cubic PbGe (F-43m, #216), ε_[111] = +0.8%, uniaxial
functional: r2SCAN+rVV10
DOS within ~0.2 eV of EF: 0.141 states/eV per atom
energy difference ΔE with respect to the unstrained lattice: 0.459 meV per atom
tension-positive uniaxial stress: 0.593 GPa

cubic Cs3Rb (Fm-3m, #225), biaxial ε∥ = -1%, (111) plane
functional: DFT (PBE)
DOS within ~0.2 eV of EF: 1.081 states/eV per atom
average Fermi velocity: 4.498 10⁵ m/s

CrNbTe4, 2D sheet, strained +4% along both in-plane axes
functional: DFT (PBE)
DOS within ~0.2 eV of EF: 0.447 states/eV per atom
electron spin polarization in an energy window around EF: -3.83 %
maximum site-projected spin moment: 2.811 Bohr magnetons
average in-plane stress (tensile positive): 1.877 N/m

trigonal WNbS2Se2 (P3m1, #156)
functional: TPSS
DOS within ~0.2 eV of EF: 0.481 states/eV per atom

tetragonal HfCrFe2 (P4/mmm, #123), ε_[001] = -2.4%, uniaxial
functional: DFT-LDA
DOS within ~0.2 eV of EF: 1.158 states/eV per atom
average Fermi velocity: 1.988 10⁵ m/s

orthorhombic TiIrCoNi (Pmmm, #47)
functional: TPSS
DOS within ~0.2 eV of EF: 0.752 states/eV per atom
average Fermi velocity: 3.225 10⁵ m/s
electron spin polarization in an energy window around EF: -18.62 %
maximum site-projected spin moment: 1.031 Bohr magnetons

cubic MoOs2Al (Fm-3m, #225)
functional: r2SCAN+rVV10
DOS within ~0.2 eV of EF: 0.582 states/eV per atom
average Fermi velocity: 3.777 10⁵ m/s
modulus of rigidity (Hill average): 131.5 GPa
Young's modulus (Voigt–Reuss–Hill average): 344.7 GPa
c11: 440.3 GPa
c12: 234.9 GPa

tetragonal TaNb3C2N2 (I4/mmm, #139), (001)-plane biaxial strain: -1.5%, cell clamped out of plane
functional: vdW-DF-cx
DOS within ~0.2 eV of EF: 0.401 states/eV per atom

WSeTe, sheet, +3% uniaxial strain along a shortest lattice vector
functional: DFT (PBE)
DOS within ~0.2 eV of EF: 0.184 states/eV per atom
energy difference ΔE with respect to the unstrained lattice: 5.597 meV per atom
uniaxial stress as force per unit width (positive for tension): 1.907 N/m

trigonal ScInGa2Se6 (P-3m1, #164)
functional: revTPSS
remark: doubtful
DOS within ~0.2 eV of EF: 0.303 states/eV per atom

tetragonal Nb4IrCu3 (P4/mmm, #123)
functional: RPBE
DOS within ~0.2 eV of EF: 0.790 states/eV per atom

trigonal VSn2S6 (P-3m1, #164), biaxial ε∥ = -1%, (0001) plane
functional: DFT-LDA
DOS within ~0.2 eV of EF: 0.258 states/eV per atom
electron spin polarization in an energy window around EF: 86.74 %
maximum site-projected spin moment: 1.340 Bohr magnetons

cubic Zr3Ag (Pm-3m, #221), (001)-plane biaxial strain: -1.5%, cell clamped out of plane
functional: DFT (PBE)
DOS within ~0.2 eV of EF: 1.255 states/eV per atom
average Fermi velocity: 2.988 10⁵ m/s

Ti2Sn2S7Se, 2D sheet, uniaxially strained by +3.2% along a shortest lattice vector
functional: DFT (PBEsol)
DOS within ~0.2 eV of EF: 0.150 states/eV per atom
uniaxial stress as force per unit width (positive for tension): 1.855 N/m

orthorhombic Sr2PbO3 (Immm, #71)
functional: DFT-LDA
DOS within ~0.2 eV of EF: 0.152 states/eV per atom

orthorhombic IrGe (Pnma, #62)
functional: optB88-vdW
DOS within ~0.2 eV of EF: 0.574 states/eV per atom

tetragonal Ru2GeSi (P4/mmm, #123), biaxial ε∥ = +1%, (110) plane
functional: revTPSS
DOS within ~0.2 eV of EF: 0.168 states/eV per atom

NbOsO4 (Cmmm), +2% uniaxial strain along [100]
functional: DFT (PBE)
DOS within ~0.2 eV of EF: 0.482 states/eV per atom
energy difference ΔE with respect to the unstrained lattice: 6.375 meV per atom
tension-positive uniaxial stress: 9.121 GPa

orthorhombic HfZrN (Cmmm, #65), ε_[010] = +2%, uniaxial
functional: r2SCAN meta-GGA
DOS within ~0.2 eV of EF: 0.422 states/eV per atom
energy difference ΔE with respect to the unstrained lattice: 5.761 meV per atom
tension-positive uniaxial stress: 5.695 GPa

austenite (Fe)
functional: PW91
remark: not the ground state
DOS within ~0.2 eV of EF: 1.479 states/eV per atom
average Fermi velocity: 3.759 10⁵ m/s
electron spin polarization in an energy window around EF: 12.15 %
maximum site-projected spin moment: 1.014 Bohr magnetons
observed: ordered moment 0.7 μB (γ (fcc), for Fe, approximate, metastable γ-Fe at low temperature)

hexagonal LaRu3Si2 (P6/mmm, #191), uniaxial strain ∥ [0001]: +3%, transverse dimensions constant
functional: DFT (PBEsol)
DOS within ~0.2 eV of EF: 0.958 states/eV per atom

LiNi2Sn (Fm-3m)
functional: DFT-LDA
DOS within ~0.2 eV of EF: 0.598 states/eV per atom
average Fermi velocity: 5.449 10⁵ m/s

CuO2 (Cmcm), at 20 GPa
functional: rev-vdW-DF2
DOS within ~0.2 eV of EF: 0.771 states/eV per atom

hexagonal Ta2VN3 (P-6, #174), using the Ta2NbN3 cell parameters
functional: vdW-DF2
DOS within ~0.2 eV of EF: 0.261 states/eV per atom

orthorhombic PtNi2 (Immm, #71)
functional: rSCAN
DOS within ~0.2 eV of EF: 1.258 states/eV per atom
average Fermi velocity: 3.019 10⁵ m/s
electron spin polarization in an energy window around EF: -76.94 %
maximum site-projected spin moment: 0.861 Bohr magnetons

monoclinic Sb2O4Se (C2/m, #12), 6 GPa
functional: DFT (PBEsol)
DOS within ~0.2 eV of EF: 0.325 states/eV per atom

rhombohedral PtTe (R-3m, #166), biaxial ε∥ = +0.5%, (0001) plane
functional: vdW-DF-cx
DOS within ~0.2 eV of EF: 0.518 states/eV per atom
average Fermi velocity: 7.416 10⁵ m/s
energy difference ΔE with respect to the unstrained lattice: 0.842 meV per atom
direction-averaged in-plane stress σip (positive for tension): 0.924 GPa

orthorhombic Pb3Ge5 (C222, #21)
functional: MS2
DOS within ~0.2 eV of EF: 0.469 states/eV per atom

delta-WN (P-6m2, #187), 10 GPa
functional: DFT-LDA
DOS within ~0.2 eV of EF: 0.496 states/eV per atom
average Fermi velocity: 7.283 10⁵ m/s

cubic RuFeNiAl (F-43m, #216)
functional: r2SCAN meta-GGA
DOS within ~0.2 eV of EF: 0.520 states/eV per atom
average Fermi velocity: 3.154 10⁵ m/s
electron spin polarization in an energy window around EF: -37.71 %
maximum site-projected spin moment: 3.184 Bohr magnetons

hcp Ag (P63/mmc)
functional: SCAN
DOS within ~0.2 eV of EF: 0.279 states/eV per atom
average Fermi velocity: 13.60 10⁵ m/s

trigonal PbSi4C3Ge2 (P3m1, #156)
functional: DFT (PBEsol)
DOS within ~0.2 eV of EF: 0.199 states/eV per atom